r²SCAN+rVV10 run on AcLiFr₂Br₆ (space group Fm3̄m, cubic) finished: CBM effective mass = 0.32 m0